bixbyite In2O3 (space group Ia-3), Mg on In's site next to Zr on In's site, charge +1, spin 1/2, on the In site with 6 O at a mean 2.18 Å and the In site with 6 O at a mean 2.19 Å, about C1 symmetry, nucleus: In with 6 O at 2.12 to 2.29 Å, 2.29 Å from the atom with the most spin | DD-PBE0 on HSE06 geometries (remark: the isotropic part lacks core polarization) | Fermi contact hyperfine parameter a of ¹¹⁵In -49.1 MHz | anisotropic ¹¹⁵In hyperfine interaction constant b (A∥ = a + 2b) -2.22 MHz
additional F atom in a-Ta50C25N25, avg. over cells, w/o ZPE | PBEsol on rescaled r2SCAN geometries (remark: not checked against measurements; an unconverged hop may be higher; for H in metallic glasses such barriers are mostly above the measured ones; a learned potential made the glass) | permeation activation energy EP per atom with respect to F2 gas -0.75 eV
amorphous In-Zn-O with In:Zn = 2:1, O atom (bonded to 4 In; 2.88 Å from the defect) at an O vacancy holding one H (charge +1; as H on metal; the missing O was bonded to 3 In; nearest metals In at 2.0 Å, In at 2.3 Å, In at 2.4 Å, In at 3.1 Å and In at 3.2 Å) | DFT (r2SCAN) (remark: such values missed their lab check; a learned potential made the glass; the structure isn't a minimum in HSE06) | ¹⁷O quadrupolar coupling constant C_Q -2.73 MHz | electric field gradient asymmetry parameter 0.09
amorphous In-Ga-Zn oxide (In:Ga:Zn = 5:1:3), O atom (of a hydroxyl; neighbours Zn at 2.02 Å (which has 4 O), Zn at 2.03 Å (4 O), Zn at 2.08 Å (4 O); H at 0.997 Å; 1.0 Å from the defect) at interstitial H (charge +1; as a hydroxyl; nearest metals Zn at 2.3 Å, Zn at 2.4 Å, Zn at 2.6 Å, In at 2.8 Å and Zn at 3.0 Å) | DFT (r2SCAN) (remark: such values missed their lab check; a learned potential made the glass) | ¹⁷O quadrupolar coupling constant C_Q -3.95 MHz | electric field gradient asymmetry parameter 0.58
the reaction Al(N(CH3)2)2(iPr-amd)* → Al(N(CH3)2)(iPr-amd)* + N(CH3)2* on Al/Cu-terminated θ-CuAl2(101), iPr-amd: N,N'-diisopropylacetamidinate | RPBE//rev-vdW-DF2 (remark: this method puts whole depositions too far uphill) | reaction energy at infinite separation of the adsorbed species -0.83 eV
ferroelectric o-phase (Pca21) Hf0.5Zr0.5O2 (001) layer between two grounded Ti-terminated TiN (111) contacts, 8 cation planes thick, ordered alloy, rock-salt TiN strained to fit the film, abrupt single-domain model, polarization counted from cubic fluorite, with 1/2 H added for each outermost cation at its top interface, polarized toward the top interface, planes counted from the interface that the polarization points away from | r2SCAN+rVV10 (remark: not checked against measurements) | average cation Bader charge in cation layer 1 2.22 e | average cation Bader charge in cation layer 2 2.66 e | average cation Bader charge in cation layer 3 2.67 e | average cation Bader charge in cation layer 4 2.67 e | average cation Bader charge in cation layer 5 2.67 e | average cation Bader charge in cation layer 6 2.67 e
monoclinic HfO2 (space group P21/c), W on Hf's site next to a vacancy of Hf, charge -1, spin 1/2, about C1 symmetry, nucleus: O with 3 Hf at 2.05 to 2.15 Å, 2.57 Å from the atom with the most spin | DD-PBE0 on HSE06 geometries (remark: this charge is never the stable one) | ¹⁷O A_iso -13.3 MHz | ¹⁷O dipolar hyperfine coupling T (A∥ = a_iso + 2T) -11.7 MHz | ¹⁷O CQ -0.96 MHz | Voronoi spin population of the atom 0.066 electrons
alpha-quartz SiO2, Hf-F pair (Hf_Si–F_i), net spin moment: 1 μB for charge 0, 0 μB for charge -1, metastable defect configuration for charge -1 | hybrid DFT (HSE06) (remark: such values missed their lab check) | relaxation energy in charge state 0, from the equilibrium geometry of charge state -1 1.42 eV | HR factor, q = 0, starting at the q = -1 geometry 39 | ħΩ (charge 0, 0/-1 configuration coordinate) 30 meV | relaxation energy in charge state -1, from the equilibrium geometry of charge state 0 2.02 eV | HR factor, q = -1, starting at the q = 0 geometry 59 | ħΩ (charge -1, 0/-1 configuration coordinate) 30 meV
clean (10-10) facet of AlN, etch step (*F)(*NH)AlF2 → the surface without it + AlF3(g) (AlF3 leaving; once the site has reacted with 3 HF), 0.93 nm² supercell | r2SCAN+rVV10 (remark: not checked against measurements; a higher saddle may lie on the way; it's only for a move to another site; the saddle may be that of another motion) | barrier height referenced to an intermediate 0.23 eV | reverse activation barrier with respect to the adsorbed final state 0.21 eV | effective barrier (largest energy rise from an earlier to a later state along the pathway, including desorption) 4.13 eV
non-crystalline In–Ga–Zn oxide with [In]:[Ga]:[Zn] = 3:1:2, In atom (bonded to 6 O; 2.58 Å from the defect) at an O vacancy with one H 2.1 Å away (charge -1; as H on metal; the missing O was bonded to 3 In; the metals nearest to the vacant site are In at 1.8 Å, In at 2.1 Å, In at 2.5 Å, In at 3.7 Å and In at 3.7 Å) | DFT (r2SCAN) (remark: such values missed their lab check, which had only other elements; a learned potential made the glass; the structure isn't a minimum in HSE06; it may ionize in a larger cell; metals trap two of the electrons, and in HSE06 such forms are almost never as stable as charge +1) | nuclear quadrupole interaction constant C_Q(¹¹⁵In) -274 MHz | electric field gradient asymmetry parameter 0.37
the reaction CH3OH* → CH2OH* + H* on Rh(211) precovered with 5.6 Cl per nm², 1.07 nm² cell | rev-vdW-DF2 (remark: this method missed its lab check on clean surfaces' barriers; the barrier may be too high, as the path starts above the reactants' lowest state) | Ea from the adsorbed reactant 0.78 eV | ETS − E(separately adsorbed products) 0.57 eV | coverage-induced shift of the transition-state energy from its clean-surface value, both relative to the gas phase 0.40 eV
(Mg, Nb) co-doped SrZrO3 perovskite (1 Mg and 2 Nb on Zr sites per 8 f.u.), lowest-energy configuration found, zero stress, SG P-1, pseudocubic a ≤ b ≤ c, single-domain, 0 K, strain held fixed | r2SCAN+rVV10 with PBEsol's Born charges and ε∞ (remark: not checked against measurements) | effective k value along a over ±1 MV/cm 45.4 | electric-field-induced polarisation in the a direction at 1 MV/cm 3.93 μC cm⁻² | capacitive energy density at an a-axis electric field of 1 MV/cm 1.95 J/cm³
the reaction CHCHCHCHC* + O* → CCHCHCHC* + OH* on Pt(111) | harmonic transition-state theory on optB88-vdW//rev-vdW-DF2 (remark: the same calculation in rev-vdW-DF2 missed its lab check on barriers) | lg(kf/s⁻¹) at 200 °C, site-normalised, unit coverages 0.4 | lg(kf/s⁻¹) at 300 °C, site-normalised, unit coverages 2.6 | lg(kf/s⁻¹) at 400 °C, site-normalised, unit coverages 4.2 | log10 of the reverse rate constant in s⁻¹ at 300 °C, per site at unit coverages -0.8
reaction in which Br2 in water oxidizes the aluminum–arsenic bond of the AlAs model cluster Al(OH)2(H2O)-AsH2, explicit solvation by 3 extra H2O, etchant conc. 1 M, nonconcerted oxidation, alternate mechanism to the lowest found | r2SCAN-D4/SMD//B3LYP-D4 (remark: this method missed its lab check; rough, as a constrained structure stands in for a saddle; the metal has fewer neighbors than in many solids, so may react far more easily than its film; the metal may hold too few waters; ωB97M-V's barriers on metals are below measured ones) | ΔG‡(25 °C, largest rise from reactants or any earlier minimum) 8.0 kJ mol⁻¹
gas-phase dissociation Y(OH)(OEt)2⁺ → Y(OH)(OEt) + OEt⁺ (rearranged) | ωB97M-V//ωB97X-D3(BJ) (remark: not checked against measurements) | E_diss at 0 K 2.43 eV
the reaction SiF4* → SiF3* + F* on Ir(100) | RPBE//rev-vdW-DF2 (remark: not checked against measurements) | reaction energy at infinite separation of the adsorbed species 0.52 eV
rutile GeO2, Al-Si pair (Al_Ge–Si_Ge), charge 0, spin 1/2, about Cs symmetry, nucleus: O with 1 Si at 1.78 Å and 2 Ge at 1.90 to 1.95 Å, 2.54 Å from the atom with the most spin, mean of 2 alike | DD-PBE0 on HSE06 geometries | ¹⁷O A_iso -3.53 MHz | ¹⁷O dipolar hyperfine coupling T (A∥ = a_iso + 2T) -5.76 MHz | ¹⁷O CQ 6.93 MHz | Voronoi spin population of the atom 0.029 electrons
amorphous In-Ga-Zn oxide (In:Ga:Zn = 5:1:6), O atom (of a hydroxyl; neighbours Zn at 2.02 Å (which has 4 O), In at 2.12 Å (5 O), In at 2.37 Å (6 O); H at 0.972 Å; 0.97 Å from the defect) at two interstitial H from a split H2 (charge 0; as one H on metal and a hydroxyl; the metals nearest to either H are Zn at 1.7 Å, Zn at 1.8 Å, In at 2.7 Å, Zn at 2.7 Å and Zn at 2.7 Å) | DFT (r2SCAN) (remark: such values missed their lab check; a learned potential made the glass) | ¹⁷O quadrupolar coupling constant C_Q -6.08 MHz | electric field gradient asymmetry parameter 0.24
β-Si3N4, Hf-Si pair (Hf_Si–Si_N), charge -2, spin 1/2, on the N site with 3 Si at a mean 1.74 Å, about C1 symmetry, nucleus: Si with 3 N at 1.78 to 1.83 Å and 1 Si at 2.39 Å, 2.39 Å from the atom with the most spin | hybrid DFT (HSE06) (remark: the isotropic part lacks core polarization) | ²⁹Si principal hyperfine coupling constant (smallest in magnitude) -13.6 MHz | ²⁹Si principal hyperfine coupling constant (intermediate in magnitude) 27.2 MHz | largest-magnitude principal component of A(²⁹Si) 32.5 MHz
amorphous Ga-Zn-O with Ga:Zn = 1:1, O atom (bonded to 1 Ga and 2 Zn at 1.84 to 1.99 Å), sample 3, generated by quenching, no defect introduced | HSE06 on r2SCAN geometries (remark: such values missed their lab check; a learned potential made the glass) | ¹⁷O quadrupolar coupling constant C_Q 4.50 MHz
reaction in which H2O2 in water oxidizes the gallium–phosphorus bond of the GaP model cluster GaCl2(H2O)-PH2, 3 additional explicit water molecules, 1 M etchant, stepwise oxidation | r2SCAN-D4/SMD//B3LYP-D4 (remark: this method missed its lab check; B3LYP-D4 and ωB97M-V disagree, so the saddle may be misplaced; the metal has fewer neighbors than in many solids, so may react far more easily than its film; the metal may hold too few waters; ωB97M-V's barriers on metals are below measured ones) | log10 of the per-bond transition state theory rate in s⁻¹ at 25 °C in 1 M etchant 5.5
gaseous Y(NH2)(OEt)2, name: amidodiethoxoyttrium | ωB97M-V without VV10//ωB97X-D3(BJ) | net dipole moment 0.39 D
displacement of H2O from [Rh(NH3)5(H2O)]³⁺ by NH3 to form [Rh(NH3)6]³⁺ in aqueous solution | ωB97M-V/C-PCM//B3LYP-D4 with no outer waters (remark: the same calculation in ωB97M-V/SMD missed its lab check) | base-10 logarithm of the binding constant K at 25 °C 10.0
thermal ALD of ZrSi2 on Si-terminated ZrSi2(021) (axes c < a < b) from ZrCl4, then Si2Cl6, then H2, doses: 10 Pa for 2 s then 100 Pa for 10 s then 100 Pa for 10 s, with 5 s purges | a mean-field microkinetic model on RPBE//rev-vdW-DF2 (worse than guessing on published processes) (remark: this model missed its lab check; no growth of ZrSi2; that may be false, as this functional puts deposition too far uphill) | net GPC (Si, 400 °C) 0.00 atoms/nm² | net GPC (Zr, 400 °C) 0.00 atoms/nm²
near-interfacial C atom occupying one Si site in a stack of SiO2 on the polar planes of 4H-SiC, 0.9 Å into the amorphous SiO2 from interface 2, the C face, (000-1), of 4H-SiC against SiO2, at a site bonded to 1 C + 3 O | hybrid DFT (HSE06) (remark: one site in one model; one charge is only metastable; this method missed its lab check; includes rebonding) | vertical transition level for charge -1 to 0 above the VBM of 4H-SiC 2.34 eV | E_relax after vertical transition (-1 → 0) 2.77 eV | ΔQ (0/-1) 5.9 amu^½ Å
unsupported (001) nanosheet comprising 6 cationic layers of antipolar Pbca-HfO2, indexed to 10.0 Å × 5.2 Å × 5.0 Å, uncovered surfaces, 1 Al for Hf and 1 H_i per 52 Å² of cell area, dopants in the outermost cation layer | r2SCAN+rVV10 (remark: this method missed its lab check) | segregation energy relative to the film center (negative = favorable) -2.208 eV per Al
bare tetragonal SrTiO3(001), SrO-ended, ordered monolayer of the carboxylic acid C13H26O2 (R-COOH → RCOO* + H*, R = dodecyl, H* on a surface anion) | BEEF-vdW on rev-vdW-DF2 geometries (remark: this kind of calculation missed its lab check; at one density or more, includes a rearrangement of the surface) | grafting density that minimizes the energy per molecule (candidates 3.3 and 4.95) 3.30 molecules/nm²
TiSi2 (space group Fddd), random distribution of Ni on the Ti sublattice, c = 11.9/100 per lattice site, or 36% relative to Ti sites only | DFT (PBEsol) | typical spacing from one nickel atom to the closest other nickel atom 3.44 Å | typical distance d(Ni–Ti) to the closest Ti atom 3.00 Å | typical distance d(Ni–Si) to the closest Si atom 2.36 Å | typical spacing from one titanium atom to the closest other titanium atom 3.12 Å | typical distance d(Ti–Si) to the closest Si atom 2.51 Å | typical spacing from one silicon atom to the closest other silicon atom 2.48 Å
H-terminated 3C-SiC(001)-(2×1), neutral N atom on C's site, surface cell area 1.52 nm² | rev-vdW-DF2//r2SCAN+rVV10 (remark: r2SCAN+rVV10 missed its lab check) | ΔE_seg from layer 8 to layer 2 (negative values favour segregation) 0.29 eV | segregation energy from the eighth atomic layer to the fourth atomic layer (between the dimer rows) (negative if favourable) 0.18 eV | segregation energy from the eighth atomic layer to the fourth atomic layer (under a dimer row) (negative if favourable) 0.17 eV | segregation energy from the eighth atomic layer to the sixth atomic layer (negative if favourable) 0.12 eV
hydroxylated wurtzite ZnO(0001), with 5.6 bridging OH per nm², In atom (in C4H12InN2; bonded to 2 N, and to 2 O of the surface) of the adsorbed product of the step O-H* + In(NMe2)3 → O-In(NMe2)2* + HNMe2, coverage 0.92 per nm² | r2SCAN on r2SCAN+rVV10 geometries (remark: the slab has an unscreened polarization field; the product may have lower forms) | atoms-in-molecules (AIM) charge on In in the ground state 1.71 e | Q_Bader of In (final state, incl. core-hole charge) 2.10 e | core-hole-induced increase in the adsorbate's Bader electron count (overestimates CT) 0.32
amorphous Ga-Zn-O with Ga:Zn = 1:5, Zn atom (bonded to 4 O at 1.94 to 2.01 Å) (the higher in coupling of 2 such), sample 5, generated by quenching, no defect introduced | HSE06 on r2SCAN geometries (remark: such values missed their lab check; a learned potential made the glass) | C_Q(⁶⁷Zn) 16.9 MHz
baddeleyite (ZrO2), Y-H pair (Y_Zr–H_i), charge -1, spin 1/2, about C1 symmetry, nucleus: O with 4 Zr at 2.15 to 2.29 Å, 2.15 Å from the atom with the most spin | r2SCAN on HSE06 geometries (remark: this charge is never the stable one) | ¹⁷O CQ -0.38 MHz | Voronoi spin population of the atom 0.070 electrons